{"compound": "tetragonal Tl₂CdSiS₄", "space_group": "I-42m", "method": "r2SCAN+rVV10", "average net Bader charge per Tl atom [e]": 0.62, "average net Bader charge per Cd atom [e]": 0.94, "average net Bader charge per Si atom [e]": 2.66, "average net Bader charge per S atom [e]": -1.21}
{"compound": "orthorhombic Ag₂GeTe₃", "space_group": "Cmc2₁", "method": "r2SCAN+rVV10 shifted to the HSE06 gap", "long-wavelength limit of the optical refractive index n_∞": 3.49, "ion-clamped dielectric constant": 12.2, "index of refraction n for 589 nm light": 3.27, "Δn (long-wavelength limit)": 0.241, "birefringence (λ = 589 nm)": 0.478, "direct absorption onset at α = 1 μm⁻¹ [eV]": 0.74}